Calculated properties

- YNb₃O₆ (space group #1): r2SCAN V/N 13 Å³/atom